Calculated properties

| formula | symmetry | system | functional | remark | result |
|---|---|---|---|---|---|
| fluorosilicate glass (SiOF) with 7% F (modelled as Si36F8O68) | - | reaction Si-F + H2S → Si-SH + HF of one molecule with one Si-F bond, at one 1.58 Å bond picked for a low transition state, with the attacked Si bonded to 1 F and 3 O, and the leaving F to 1 Si | PBE0-D3(BJ) on r2SCAN+rVV10 geometries | the glass is a bond-switching model | calculated gap of the cell at Γ (before the molecule comes) 8.46 eV; calculated gap of the cell at Γ (with the molecule beside it, before it reacts) 6.09 eV; calculated gap of the cell at Γ (at the transition state) 7.92 eV; calculated gap of the cell at Γ (in the product) 6.59 eV |
| one adsorbed ruthenium atom at a step with a triangular microfacet (B type) on the (0001) surface of osmium | - | - | r2SCAN+rVV10 | functionals disagree on its spin | distance to the nearest Os atom (at the step's foot) 2.51 Å; Bader charge (at the step's foot) 0.09 e; magnitude of its Hirshfeld spin moment (at the step's foot) 1.71 μB |
| Au | Fm-3m | vacancy-assisted scandium migration, on Au's site, paired with a vacancy of Au | r2SCAN | not checked against measurements | migration barrier (in all three dimensions) 0.92 eV; top of the highest hop in which the guest moves (above the lowest guest-vacancy pair) 0.92 eV; solute-vacancy binding energy (positive if they attract) 0.03 eV |
| TiAl₃ intermetallic | I4/mmm | vacancy-assisted osmium migration, starting from Os on Al's site and a vacancy of Al, whose lowest pair has Os moved to Ti's site | r2SCAN | not checked against measurements; the host rearranges differently round the pair and the lone vacancy | solute-vacancy binding energy (positive if they attract) 0.69 eV |
| amorphous Ga2O3 | - | O atom (bonded to 2 Ga at 1.79 to 1.82 Å), defect-free, quenched sample 6 | HSE06 on r2SCAN geometries | such values missed their lab check; a learned potential made the glass; the sign means little, as η is near 1 | quadrupole coupling C_Q of ¹⁷O -4.85 MHz |
| wurtzite AlN with Ca on 2.08% of the cation sites and O on 2.08% of the anion sites | - | stress-free, one quasi-random Al47CaN47O cell, uniform polarization reversal through the layered hexagonal structure | r2SCAN | the same calculation in r2SCAN+rVV10 missed its lab check; real films switch at far lower fields | intrinsic coercive field from the path's steepest slope (forward) 31.4 MV/cm; intrinsic coercive field from the path's steepest slope (backward) 31.4 MV/cm |
| alpha-AlF₃ | - | molybdenum in an interstitial position | HSE06 | a lower state may be missing; less sure for a partly filled d or f shell; a charge may not be stable; the host's gap may be too narrow; this method missed its lab check | transition level below conduction band (-2/-3) 0.13 eV |
| homogeneous gas-phase silylation step NbBr₅ + Si₂Cl₆ → Nb(SiCl₃)Br₄ + SiBrCl₃ | - | - | ωB97M-V//ωB97X-D3(BJ) | not checked against measurements; an atom bridges the metal and another atom in the product | reaction enthalpy at 298 K -1.6 kJ/mol; Gibbs energy of reaction at 100 °C and 1 bar -3.9 kJ/mol; Gibbs energy of reaction at 200 °C and 1 bar -4.8 kJ/mol; Gibbs energy of reaction at 300 °C and 1 bar -5.8 kJ/mol; Gibbs energy of reaction at 400 °C and 1 bar -6.9 kJ/mol |
| Ga(C₇H₆N₂)(OH)(H₂O)₄²⁺ (aq) | - | octahedral, singlet, ligand bound by 1 ring N, protonated at ring N; ligand, in any protonation state: benzimidazole | ωB97M-V/SMD//B3LYP-D4 with no outer waters | - | intrinsic atomic orbital charge on Ga 1.32 e; intrinsic atomic orbital charge on the benzimidazole ligand 0.35 e; intrinsic atomic orbital charge on the hydroxide ligand -0.55 e; mean intrinsic atomic orbital charge per water ligand 0.22 e; intrinsic atomic orbital charge on the most positive H 0.447 e |
| monoclinic HfO₂ | - | pair made of yttrium replacing hafnium and hydrogen in an interstitial position, net spin 1 μB at charge -1 and 0 μB at charge -2, in a metastable form at charge -1 | HSE06 | one charge is never the lowest (negative U); the pair isn't bound at some charges | transition level above valence band (-1/-2) 2.81 eV; transition level below conduction band (-1/-2) 2.91 eV |
| thermal atomic layer deposition of TiN from Ti(C₆H₆)₂ followed by (CH₃)₂NNH₂ on the mixed N/Ti-terminated TiN(100) surface | - | doses: 10 Pa for 2 s then 100 Pa for 10 s, with 5 s purges | a mean-field microkinetic model on r2SCAN+rVV10//rev-vdW-DF2 (worse than guessing on published processes) | this model missed its lab check; the model lacks some of a nitride's states, so a lack of growth may be false; growth from the precursor alone may be false; the model has no sink for the precursor's carbon, so any that stays limits growth; self-limited growth, with solid C favoured | net N growth per cycle (400 °C) 0.56 atoms/nm²; net Ti growth per cycle (400 °C) 0.56 atoms/nm² |
| Ge(111) with a single hydrogen atom chemisorbed on each first-layer germanium atom | - | etch step F2(g) → F (on a further Ge) + F (on the site's own Ge), with the surface's Ge-Ge and Ge-Ge (the named bond) parted, and Ge-H formed (the first reaction of F2 near the Ge-Ge back bond of (*Ge)3GeH), 1.25 nm² cell | r2SCAN+rVV10 | not checked against measurements | reaction energy (from the separated reactants to the product) -4.19 eV |